Computed values

formula; space group; system; method; remark; result
C-type Y2O3; -; silicon-calcium pair (SiY–CaY), most favourable atomic arrangement for each defect charge; DD-r2SCAN; "the pair may not be bound; its two charges lie on unlike sites or axes; not checked against measurements"; "(0/-2) transition level above the valence band 5.85 eV; pressure derivative of the (0/-2) level position above the valence-band maximum 43 meV/GPa; rate of change with pressure of E_C − E_T for the (0/-2) level -14 meV/GPa"
Ga_As defect near the interface between Al2O3 and As-terminated GaAs(001); -; 3.4 Å into the GaAs from interface 2, the lower As-terminated (001) face of GaAs against Al2O3, at a site bonded to 4 Ga; HISS; "one site in one model; not converged with the cell's size; the same calculation in HSE06 missed its lab check"; effective correlation energy U_eff at charge state -1 0.37 eV
layered hexagonal (held flat) GaN with Zn on 8.33% of the cation sites and Hf on 8.33% of the cation sites; -; clamped to the wurtzite phase's (0001) plane at +2% biaxial strain, one quasi-random Ga40Zn4Hf4N48 cell; DFT-LDA; the same calculation in HSE06 missed its lab check; calculated E_g (counting any defect levels) 1.58 eV
hydroxylated α-Al2O3(1-102), with 4.1 terminal OH and 4.1 bridging OH per nm²; -; O atom (bonded to C, and to Al of the surface) of intact adsorbed acetylacetone (enol), coverage 0.82 per nm²; HSE06 ΔSCF on r2SCAN+rVV10 geometries; at best metastable, as a reacted form is lower; "O 1s core ionization energy (relative to the vacuum level of the surface with no adsorbate, calibrated using one experimental peak) 537.22 eV; O 1s binding energy shift relative to the substrate peak 1.46 eV"
the transition state for diffusion of H into the Al-terminated γ-TiAl(110) surface; -; indices of the four-atom cell, 1.5 H atoms/nm², between its most stable site up to 2.15 Å deep and that 2.15 to 5 Å deep; rev-vdW-DF2; -; "height of the hydrogen atom over the uppermost atoms of the pristine surface -4.70 angstrom; d_min(H–Al) 1.71 angstrom; d_min(H–Ti) 1.73 angstrom; atoms-in-molecules (AIM) charge of hydrogen -0.88 e"
dissociation of adsorbed Al(CH3)2Cl into adsorbed Al(CH3)2 and Cl on CH2CHCH2-precovered Al/Rh-terminated RhAl(110) (3.0 CH2CHCH2/nm²); -; surface cell area 1.01 nm²; r2SCAN+rVV10//rev-vdW-DF2; the same calculation in rev-vdW-DF2 missed its lab check on clean surfaces' barriers; "transition-state energy relative to the adsorbed reactant 0.63 eV; transition-state energy relative to the gas-phase reactant -1.09 eV; TS energy shift, covered minus clean surface, gas-referenced 0.74 eV"
SiH3CH3* → SiH2CH3* + H* on the Si-terminated MnP-type RhSi(011) surface (b < a < c setting) with 12.6 Si nm⁻² preadsorbed; -; surface cell area 1.58 nm²; harmonic transition-state theory on r2SCAN+rVV10//rev-vdW-DF2; "the same calculation in rev-vdW-DF2 missed its lab check on clean surfaces' barriers; the search may have missed a lower arrangement of the layer"; "lg(k_fwd/s⁻¹) at 200 °C 6.9; lg(k_fwd/s⁻¹) at 300 °C 7.7; lg(k_fwd/s⁻¹) at 400 °C 8.3; log10 of the reverse rate constant in s⁻¹ at 300 °C, per site at unit coverages 0.1; log10 of the fraction of gas-phase collisions with the surface that lead to reaction at 300 °C -4.4"
β-Si3N4; -; substitutional mercury impurity at the silicon site (HgSi), charge +1, spin 3/2, about C1 symmetry, nucleus: N with 2 Si at 1.74 Å and 1 Hg at 2.13 Å, with the most spin; DD-PBE0 on HSE06 geometries; the ground state is unsure; "¹⁴N isotropic hyperfine coupling constant 11.0 MHz; ¹⁴N dipolar HFCC A_dip (A∥ = A_iso + 2A_dip) 11.6 MHz; ¹⁴N quadrupole coupling constant e²qQ/h 4.02 MHz; net spin within the atom's Voronoi cell 0.795 electrons"
amorphous multicomponent oxide with In, Ga and Zn cations in a mole ratio of 1:3:6; -; "Ga atom (bonded to 4 O; 3.92 Å from the defect) at interstitial H (charge +1; as a hydroxyl; nearest metals Zn at 2.3 Å, Zn at 2.4 Å, Zn at 2.5 Å, Zn at 2.6 Å and In at 2.8 Å)"; HSE06 on r2SCAN geometries; "such values missed their lab check; a learned potential made the glass; includes a lasting rearrangement of the glass; the sign means little, as η is near 1"; ⁷¹Ga quadrupole coupling constant (C_Q) 15.7 MHz
ZrPbO3; Pbam, no. 55; substitutional arsenic impurity at the oxygen site (AsO), on the 4e site with 2 Zr + 2 Pb neighbours at a mean 2.33 Å, in the growth that favours it most, with chemical potentials relative to the elements of -0.07 eV for As and -2.35 eV for O; r2SCAN with HSE06 band edges; not checked against measurements; charge-state -1 formation energy (E_F at the VB maximum) 6.71 eV
GaN(0001), with three F for every four top Ga atoms; -; ligand transfer F* + Si(CH3)4 → CH3* + SiF(CH3)3, which hands CH3 to a top Ga atom (originally bonded to 3 N and 3 F), 1.40 nm² cell; ωB97M-V//r2SCAN+rVV10; "not checked against measurements; other bonds change too; the polar slab has an unscreened field"; "ΔE_rxn (separated reactants → separated products) -0.77 eV; desorption energy of the volatile product 0.92 eV"
amorphous multicomponent oxide with In, Ga and Zn cations in a mole ratio of 10:1:1; -; "O atom (bonded to 2 In and 1 Ga; 2.93 Å from the defect) at an O vacancy holding one H (charge +1; as H on metal; the missing O was bonded to 2 In and 1 Ga; nearest metals In at 1.8 Å, In at 2.2 Å, Ga at 2.8 Å, In at 3.2 Å and In at 3.6 Å)"; r2SCAN meta-GGA; "not checked against measurements; a learned potential made the glass; without the cell's charged background, about 0.2 eV higher per unit of positive charge; with the core hole its sign may differ"; "initial-state oxygen 1s core-electron binding energy minus its mean value in the film without defects -0.02 eV; initial-state contribution to the O 1s binding energy shift, referenced to the same atom with no defect present -0.07 eV"
(0001) surface of ruthenium with every fcc hollow occupied by one hydrogen atom; -; "N atom (in C16H41HfN4, which has no bond to the surface; bonded to 2 C and Hf; one of 3 alike) of reacted Hf(NEt2)4 (turned into C16H41HfN4 (with H from the slab, with no bond to the surface)), adsorbate coverage of 0.63 per nm²"; r2SCAN ΔSCF on r2SCAN+rVV10 geometries; "its lab check passed, but had no case like this; other products may be lower; the hole is probably overscreened in this small cell"; BE(N 1s) relative to the Fermi edge with single-line experimental calibration 398.61 eV
gas-phase formation of BCl(NH2)2 and HCl from BCl2NH2 and NH3 by protonolysis; -; -; ωB97M-V//ωB97X-D3(BJ); -; "enthalpy change of the reaction at 298 K -17.0 kJ/mol; ΔG_rxn (100 °C, 1 bar) -15.5 kJ/mol; ΔG_rxn (200 °C, 1 bar) -15.3 kJ/mol; ΔG_rxn (300 °C, 1 bar) -15.3 kJ/mol; ΔG_rxn (400 °C, 1 bar) -15.5 kJ/mol"
amorphous In-Ga-Zn oxide (In:Ga:Zn = 3:2:1); -; "O atom (bonded to 2 In and 1 Ga; to 1 In and 2 Ga without the defect; 1.61 Å from the defect) at an O vacancy with one H 6.8 Å away (charge +1; as H on metal; the missing O was bonded to 2 In, 1 Ga and 1 Zn; the metals nearest to the vacant site are Zn at 1.9 Å, In at 1.9 Å, Ga at 2.3 Å, In at 2.5 Å and In at 3.4 Å)"; r2SCAN meta-GGA; "not checked against measurements; a learned potential made the glass; includes a lasting rearrangement of the glass; without the cell's charged background, about 0.2 eV higher per unit of positive charge; with the core hole its sign may differ"; "initial-state oxygen 1s core-electron binding energy minus its mean value in the film without defects -0.33 eV; initial-state contribution to the O 1s binding energy shift, referenced to the same atom with no defect present 0.17 eV"
reaction AlH(CH3)2* → AlH(CH3)* + CH3* on Al-terminated RuAl(100) precovered with 3.1 (Cp) per nm²; -; surface cell area 1.61 nm²; harmonic transition-state theory on optB88-vdW//rev-vdW-DF2; "the same calculation in rev-vdW-DF2 missed its lab check on clean surfaces' barriers; no saddle, and the path may rise further"; log10 of the reverse rate constant in s⁻¹ at 300 °C, per site at unit coverages 7.4
monoclinic Ga2O3; -; substitutional palladium impurity at the gallium site (PdGa), charge -1, spin 1, on the Ga site with 6 O at a mean 2.00 Å, about Cs symmetry, nucleus: O with 2 Ga at 1.80 to 1.89 Å and 1 Pd at 2.16 Å, 2.16 Å from the atom with the most spin, mean of 2 alike; r2SCAN on HSE06 geometries; -; "oxygen-17 quadrupole coupling constant (QCC) 4.34 MHz; net spin within the atom's Voronoi cell 0.108 electrons"
bare diamond(100), with symmetric dimers (2×1); -; C atom (bonded to 3 H and C) of intact adsorbed acetic acid, coverage 0.99 per nm²; HSE06 ΔSCF on r2SCAN+rVV10 geometries; "a lower magnetic state wasn't used; at best metastable, as a reacted form is lower"; "C 1s core ionization energy (relative to the vacuum level of the surface with no adsorbate, calibrated using one experimental peak) 289.74 eV; C 1s binding energy shift relative to the substrate peak -1.26 eV"
amorphous ternary oxide containing gallium and zinc in a mole ratio of 5 to 1; -; "O atom (neighbours Ga at 1.86 Å (which has 4 O), Ga at 1.99 Å (3 O), Ga at 2.15 Å (5 O), Ga at 2.20 Å (5 O); 3.99 Å from the defect) at an O vacancy holding one H (charge 0; as H on metal; the missing O was bonded to 2 Ga and 1 Zn; nearest metals Ga at 1.6 Å, Zn at 2.1 Å, Ga at 2.8 Å, Ga at 3.1 Å and Ga at 3.2 Å)"; HSE06 on r2SCAN geometries; "not checked against measurements; a learned potential made the glass; this form is never the stable one in HSE06"; "isotropic hyperfine interaction constant of the ¹⁷O nucleus -88.0 MHz; smallest-magnitude principal value of the ¹⁷O hyperfine tensor -78.0 MHz; intermediate-magnitude principal value of the ¹⁷O hyperfine tensor -78.0 MHz; ¹⁷O HFC tensor principal value of greatest magnitude -108 MHz"
w-ZnO:Cd with Cd at 8.33% of cation sites; -; (0001) epitaxial film, -1% biaxial strain, alloy modeled by one Zn44Cd4O48 SQS; DFT-LDA; not checked against measurements; thickness coupling coefficient kt² 6.3 %
Y atom occupying an Ta site in amorphous Ta4N; -; mean of the per-site values; r2SCAN meta-GGA; "not checked against measurements; a learned potential made the glass; only 2 sites gave a value; sites were chosen for an easy hop of the host's atom"; defect-pair binding energy with a neighbouring V_Ta (positive: attractive, negative: repulsive) 0.93 eV
second intermediate in the aqueous cleavage of the Ge-O bond of Ge(GeH3)2(OH)-OGeH3 (a cluster model of germanium's native oxide) by H3PO4; -; "3 further explicit waters, etchant at 1 mol/L, associative path; at this point: adduct"; ωB97M-V/SMD//B3LYP-D4; -; "Wiberg bond order between the central Ge and the leaving O 0.45; central Ge atomic charge (IAO) 0.84 e; leaving-oxygen IAO charge -0.77 e"
the second transition state in the aqueous cleavage of the Si-C bond of Si(OH)3-CH3 (a cluster model of a low-k organosilicate) by HF2⁻; -; "4 further explicit waters, etchant at 1 mol/L, associative path; at this point: Si-C breaks and H transfer"; B3LYP-D4/C-PCM; -; "interatomic distance r(Si-C) for the bond to the departing group 2.218 angstrom; abs(ν_imag) 1019 cm^-1"
wurtzite AlN; P63mc; C on N's site next to C on N's site, charge 0, atom: Al with 2 N at 1.85 Å and 2 C at 1.94 to 1.97 Å, 1.9 Å from the defect; HSE06 ΔSCF on r2SCAN geometries; such values missed their lab check, which had only other elements; Al 2p core-level shift relative to the perfect crystal -0.47 eV
Ir(acac)(CO)2 adsorbed on Ir(211) precovered with 2.2 B per nm²; -; 1.82 nm² cell, acac: acetylacetonate; rev-vdW-DF2; "this method missed its lab check on clean surfaces; it binds differently on the clean surface"; ΔE_ads relative to the clean surface (positive = weaker adsorption) 0.83 eV
the aqueous equilibrium [Cr(C2H3O2)(H2O)5]²⁺ ⇌ [Cr(C2H3O2)(OH)(H2O)4]⁺ + H⁺; -; ligand, in any protonation state: acetate; r2SCAN-D4/SMD//B3LYP-D4 with no outer waters and a literature proton hydration energy; "the same calculation in ωB97M-V/SMD missed its lab check; the method's mean absolute error on like measurements is 4.0 log units"; pKa value at 25 °C -1.3
ZnSe; -; substitutional nitrogen impurity at the selenium site (NSe), 1×10²⁰ cm⁻³ of defects in the -1 charge state, neglecting phonon-carrier scattering; r2SCAN + T-matrix and Boltzmann transport; "this method missed its lab check on dopants that give free carriers; the defect's scattering is probably a little low"; "phonon thermal conductivity at 200 K 21.6 W/(m K); phonon thermal conductivity at 400 K 10.9 W/(m K); phonon thermal conductivity at 600 K 7.07 W/(m K)"
amorphous ternary oxide containing indium and gallium in a mole ratio of 3 to 1; -; "In atom (bonded to 6 O; 3.62 Å from the defect) at interstitial H (charge -1; as H on metal; nearest metals In at 1.8 Å, Ga at 2.1 Å, In at 2.7 Å, In at 2.9 Å and In at 3.3 Å)"; HSE06 on r2SCAN geometries; "such values missed their lab check, which had only other elements; a learned potential made the glass; usually not the lowest form at this charge"; ¹¹⁵In C_Q -136 MHz
wurtzite ZnO; P63mc; P on O's site, net spin 0 μB at charge +3 and 1 μB at charge +2, in a metastable form at charge +3; DD-r2SCAN + one-dimensional multiphonon theory with HSE06 coupling; "the same atoms are lower as another defect; a lower electronic state was found; it has rearranged away from the named sites; one charge is never the lowest (negative U); one vibration describes it poorly; from an extrapolated curve; other routes probably dominate; such values missed their lab check badly, and real capture can be far faster"; electron capture cross section by direct multiphonon emission at 300 K for the defect in charge state +3 7.4e-20 cm²
amorphous ternary oxide containing gallium and zinc in a mole ratio of 1 to 5; -; "Zn atom (bonded to 4 O; 3.49 Å from the defect) at an O vacancy (charge +2; the missing O was bonded to 1 Ga and 2 Zn; nearest metals Zn at 1.8 Å, Zn at 1.8 Å, Ga at 2.9 Å, Zn at 3.1 Å and Zn at 3.5 Å)"; LAK on r2SCAN geometries; "such values missed their lab check; a learned potential made the glass"; C_Q(⁶⁷Zn) 22.3 MHz
interfacial Mo in the Ir(111)/bcc-Ta(110) coincidence-lattice supercell; -; 0.77 nm² of interface per solute atom, supercell with 6:5 surface cells, rotation angle 19.5°, in-plane strains in Ta of 0.8% and -1.3%; RPBE; "not checked against measurements; an idealized interface, with no sites tried inside the Ta"; minimum segregation energy over all sites, relative to a substitutional site in bulk Ir (negative if bound) 0.12 eV
additional Ar atom in a-Ti35Si22N43; -; in one cell, at the highest saddle of the easiest endless path, with nearby atoms Ti 2.49, N 2.51, Ti 2.52, N 2.56, Si 2.56, Si 2.63, N 2.68, N 2.68, N 2.78, Ti 3.00 Å away, without zero-point energy; PBEsol on rescaled r2SCAN geometries; "not checked against measurements; a most stable site has a host atom moved to another place, and a lower one may have been missed; for H in metallic glasses such barriers are mostly above the measured ones; a learned potential made the glass"; diffusion activation energy 4.05 eV